First-principles data

Compound  Case  Method  Remark  Result
free-standing HfO₂ slab (parent phase: antipolar orthorhombic Pbca, orientation: (100), cation layers: 6)  indexed on a 10.0 × 5.2 × 5.0 Å cell, with 1 × (O replaced by 2 Cl) on each face per 26 Å² cell  r2SCAN+rVV10  not checked against measurements; the bare film is only metastable  reaction energy ΔE_r of the pristine film with HCl, releasing H₂O, per O replaced by 2 Cl (negative if favourable) -1.636 eV; ionization potential change ΔI compared with the bare slab (bulk valence band top to vacuum level, both faces averaged) 1.06 eV
a free-standing (101) film of 8 cation layers cut from polar orthorhombic (Pca21) ZrO2  polar axis c, with 3 H2O taken up on each face and 1 × (H⁺ taken off on the positive face and H⁺ added on the negative face) per 37 Å² cell  r2SCAN+rVV10  not checked against measurements; the bare film is only metastable  H₂O uptake energy per cell with respect to the clean slab (negative values favor uptake) -10.409 eV
freestanding (001)-oriented tetragonal Hf₀.₅Zr₀.₅O₂ (P42/nmc) thin film with a thickness of 6 cation layers  indexed on a 3.6 × 3.6 × 5.2 Å cell, Hf and Zr in alternate planes, with 2 × (O replaced by 2 F) on each face per 26 Å² cell  LDA on r2SCAN+rVV10 geometries  not checked against measurements; the bare film is only metastable; it may have no barrier to the lower form; only metastable  reaction energy ΔE_r of the pristine film with HF, releasing H₂O, per O replaced by 2 F (negative if favourable) -2.184 eV